First-principles data

Compound & Symmetry & Case & Theory & Remark & Result \\
\hline
SiHF adsorbed on Si-terminated ZrSi2(021) (axes c < a < b) & - & - & rev-vdW-DF2 & this method missed its lab check & formation energy E$_{f}$ with respect to gaseous HF, SiH$_{4}$ and H$_{2}$ -1.88 eV \\
decomposition of surface-bound CH$_{2}$CH to surface-bound CH$_{2}$ and CH on aluminum-terminated Al$_{3}$Ti(110) & - & - & rev-vdW-DF2 & not checked against measurements & surface reaction energy ΔE, each adsorbate in its own cell -0.12 eV \\
amorphous SiO$_{2}$ with 4.1×10¹⁴ OH/cm² & - & HfCl4 adsorbed on a full inhibitor layer of butylphosphonic acid (bound by BuPO3H2 + OH* → PC4H10O3* + H2O; 3.4 per nm²), 1.45 nm² cell & transition-state theory on r²SCAN+rVV10 & not checked against measurements; one patch of a glass that a learned potential made; the slab has a lower form; with estimated vibrations & activation energy of non-dissociative desorption at 250 °C (Arrhenius) 1.95 eV; log10(A$_{des}$ / s⁻¹) for molecular desorption at 250 °C 17.2; base-10 logarithm of the rate constant for desorption of the intact molecule in s⁻¹ at 150 °C -6.1; base-10 logarithm of the rate constant for desorption of the intact molecule in s⁻¹ at 250 °C -1.7; base-10 logarithm of the rate constant for desorption of the intact molecule in s⁻¹ at 350 °C 1.4 \\
(2×2)-O_hcp/Ru(0001) at θ_O = 0.25 & - & surface Ru atom (bonded to 9 Ru, and to N of the adsorbate; 1.1 Å below the adsorbate-free surface's top heavy atom) beside the adsorbed product of the step Ti(NMe2)4 → Ti(NMe2)3* + NMe2*, coverage 0.99 per nm² & RPBE ΔSCF on r²SCAN+rVV10 geometries & its lab check passed, but had no case like this; the product may have lower forms & Ru 3d5/2 core-level binding energy (CLBE, Fermi-level reference, aligned to one measured peak) 279.99 eV; Ru 3d5/2 core-level shift with respect to the substrate line 0.00 eV \\
3C-SiC & F$\bar{4}$3m & La atom occupying a Si lattice site (La$_\text{Si}$) & r²SCAN & - & Bader charge on La for defect charge state q = 0 1.62 e; Bader charge on La for defect charge state q = -1 1.57 e \\
amorphous Al$_{2}$O$_{3}$ with an amorphous HfO$_{2}$ overlayer & - & Hf atom (bonded to 6 O at 1.99 to 2.71 Å; 3.6 Å from the defect's centre; 0.7 Å into the amorphous HfO2 from the interface) at an O vacancy (charge +2; 4.1 Å into the amorphous HfO2 from the interface) in a stack & HSE06 ΔSCF & atoms' shifts narrowly missed their lab check; one small model of the interface; the frozen core made Hf's shifts 21% too large in test molecules & ΔBE(Hf 4f) vs. the interior mean of defect-free amorphous HfO$_{2}$ 0.95 eV \\
clean (111) surface of rhodium & - & O atom (bonded to 3 Rh of the surface) of adsorbed atomic O, coverage 1.01 per nm² & r²SCAN ΔSCF on r²SCAN+rVV10 geometries & - & O 1s core-level binding energy (CLBE, Fermi-level reference, aligned to one measured peak) 529.82 eV \\
sapphire (Al$_{2}$O$_{3}$) & - & H in an interstitial position (H$_\text{i}$), in the lowest form on its migration path & HSE & not checked against measurements & charge-state +1 relaxation volume, Fermi level pinned to the valence band edge 3.1 Å3; relaxation volume of the defect with charge +1, electron chemical potential at the CBM 11.3 Å3 \\
amorphous indium gallium zinc oxide (In:Ga:Zn = 1:3:6 in atomic ratio) with interstitial oxygen & - & at a site where it rests at charge 0 as a peroxide ion, with O bonded to Zn at 1.97 Å, In at 2.19 Å, and O bonded to Ga at 1.86 Å, Zn at 2.13 Å, Zn at 2.23 Å & r²SCAN & a learned potential made the glass; not checked against measurements, and a related check on crystals missed; the RPA puts such levels lower in energy; one site in one model & (0/-2) CTL below the CBM 1.04 eV \\
a-InGaZnO$_{4}$ surface, OH coverage 6.9 nm⁻² & - & reaction O-Mg(C5H5)* + H2O → O-Mg(OH)* + CpH (co-reactant's ligand exchange; following O-H* + MgCp2 → O-Mg(C5H5)* + CpH; the grafted Mg is bonded to one O and one OH of the surface), 1.16 nm² cell & transition-state theory on RPBE//r²SCAN+rVV10 & r2SCAN+rVV10 missed its lab check on barriers; one patch of a glass that a learned potential made; the products lie above the transition state & log10 of the reaction rate per free site in s⁻¹ from the gas at 1 Torr and 200 °C 1.3; log10 of the reaction rate per free site in s⁻¹ from the gas at 1 Torr and 300 °C 1.4; log10 of the reaction rate per free site in s⁻¹ from the gas at 1 Torr and 400 °C 1.5 \\
SiBrCl(ads) → SiBr(ads) + Cl(ads) on HfSi(210) (Si termination, b < c < a setting) & - & - & harmonic transition-state theory on RPBE//rev-vdW-DF2 & - & base-10 logarithm of the forward reaction rate constant in s⁻¹ at 200 °C 11.7; base-10 logarithm of the forward reaction rate constant in s⁻¹ at 300 °C 11.9; base-10 logarithm of the forward reaction rate constant in s⁻¹ at 400 °C 12.0; log10 of the site-normalized backward rate constant in s⁻¹ at unit coverages, 300 °C 8.1 \\
gas-phase silylation reaction TaCl$_{5}$ + Si$_{2}$H$_{6}$ → Ta(SiH$_{3}$)Cl$_{4}$ + SiH$_{3}$Cl & - & - & CCSD(T)//ωB97X-D3(BJ) & not checked against measurements & Δ$_{r}$H(298 K) 30.6 kJ mol⁻¹ \\
bare tungsten(110) & - & reaction Mo(CO)6 → Mo(CO)5* + CO* at a full inhibitor layer of aniline (bound by aniline → C6H6N* + ½ H2; 2.0 per nm²), 1.48 nm² cell, gas at 10 Pa & transition-state theory on rev-vdW-DF2//r²SCAN+rVV10 & not checked against measurements; an upper limit; other bonds change too; with estimated vibrations & log10 of the net rate per site in s⁻¹ at 150 °C, ignoring competing reactions 4.2; log10 of the net rate per site in s⁻¹ at 250 °C, ignoring competing reactions 4.2; log10 of the net rate per site in s⁻¹ at 350 °C, ignoring competing reactions 4.1 \\
N$_{2}$O adsorbed on the β-Si$_{3}$N$_{4}$(0001) surface bearing 6.0 F and 6.0 NH groups per nm² & - & coverage 0.67 per nm², intact & HSE06-D3//r²SCAN+rVV10 & not checked against measurements & adsorption energy E$_{ads}$ (negative = exothermic) -0.23 eV \\
gas-phase dissociative ionization e⁻ + Ni(MeCp)(allyl) → Ni(allyl) + MeCp⁺ + 2 e⁻ & - & - & ωB97M-V//ωB97X-D3(BJ) & not checked against measurements; a ground state's spin is unsure & minimum energy thermochemically required for the reaction at 0 K 11.69 eV \\
amorphous gallium-zinc oxide (5:1 Ga:Zn) & - & O atom (of a hydroxyl; neighbours Ga at 1.88 Å (which has 4 O), Ga at 1.99 Å (5 O); H at 0.974 Å; 0.97 Å from the defect) at an O vacancy holding two H (charge +2; as one H on metal and a hydroxyl; the missing O was bonded to 3 Ga; nearest metals Ga at 1.8 Å, Ga at 1.9 Å, Ga at 2.2 Å, Ga at 3.4 Å and Ga at 3.7 Å) & LAK ΔSCF on r²SCAN geometries & a learned potential made the glass; without the cell's charged background, about 0.2 eV higher per unit of positive charge & O 1s core-level binding energy shift relative to the O average in the defect-free film 1.77 eV \\
h-BN-like ZnO with 41.7% Be substitution on the cation sublattice, layers constrained to be planar & - & stress-free, one quasi-random Zn28Be20O48 cell & GGA-PBEsol & not checked against measurements & unit-cell parameter a 3.076 Å; lattice constant c 4.836 Å \\
180° ferroelectric domain wall lying in the (10$\bar{1}$0) plane of wurtzite ZnO & - & the zigzag inversion boundary IDB*, at +4% biaxial strain across the polar axis & HSE06 on r²SCAN+rVV10 geometries & not checked against measurements & domain wall energy 113 mJ/m²; ΔE‡ for a one-step displacement of the whole domain wall, per wall area 126.2 mJ/m² \\
wurtzite Al0.75Sc0.25N with Hf on 6.25% of the cation sites and compensating vacancies on 2.08% of the cation sites & - & (0001) film at 0% biaxial strain, one quasi-random Al32Sc12Hf3N48 cell, single domain & DFT-LDA & not checked against measurements & elastic modulus C11 302 GPa; elastic modulus C12 161 GPa; elastic modulus C13 135 GPa; elastic modulus C33 200 GPa; elastic modulus C44 106 GPa \\
HfO$_{2}$($\bar{1}$11) (monoclinic, fluorinated surface, 18.3 F/nm²) & - & ligand transfer F* + Hhfac → hfac* + HF, which hands hfac to a top Hf atom (originally bonded to 5 F and 3 O), 1.31 nm² cell & r²SCAN+rVV10 & the starting site has a lower form; the surface is metastable, as it has a lower form & ZPE correction to E$_{a}$ (from the adsorbed state) -0.05 eV; ZPVE correction to the saddle-point energy relative to isolated reactants 0.00 eV; zero-point vibrational energy correction to the adsorption energy before reaction 0.05 eV; difference in zero-point vibrational energy between the separated products and the separated reactants -0.07 eV \\
gas-phase dissociation Ru(cod)(CO)3 → Ru(cod)(CO)2 + CO & - & cod: 1,5-cyclooctadiene & B2GP-PLYP-D3(BJ)//ωB97X-D3(BJ) & not checked against measurements & BDE(0 K) 1.48 eV \\
gas-phase Hf(CH$_{3}$O)$_{4}$ + Si$_{2}$H$_{6}$ silylation product complex before separation into Hf(CH$_{3}$O)$_{3}$(SiH$_{3}$) and SiH$_{3}$OCH$_{3}$ & - & singlet & PBE0-D3(BJ)//ωB97X-D3(BJ) & not checked against measurements & enthalpy at 298 K with respect to the infinitely separated reactants 10.3 kJ mol⁻¹ \\
gas-phase reaction CH3CHNH → CH3CN + H2 & - & - & r²SCAN+rVV10//PBE0-D3(BJ) & not checked against measurements & Δ$_{r}$H(298 K) 47.1 kJ mol⁻¹ \\
dissociative electron ionisation of an isolated CF$_{3}$CF=CH$_{2}$ molecule into F⁺, neutral CH$_{2}$CFCF$_{2}$ and 2 outgoing electrons & - & parent molecule: 2,3,3,3-tetrafluoropropene & r²SCAN-D4//ωB97X-D3(BJ) & - & minimum energy thermochemically required for the reaction at 0 K 22.29 eV \\